DFT results

HSE06 run on fluorine incorporated in place of oxygen in the amorphous InGaZnO4 network, O site originally coordinated by two Ga at 1.84 and 1.88 Å and one Zn at 2.03 Å (remark: a learned potential made the glass; not checked against measurements; one site in one model; includes a lasting rearrangement of the glass) finished: Fermi level, counted upwards from the conduction band minimum, at which the ion takes two electrons and parts into a neutral O vacancy and a distant ion (charge +1) = 0.41 eV